Simulation summary

When Hf3N4 (C2/m) is calculated with mBEEF, the ΔE relative to I-43d is -131.6 meV/atom.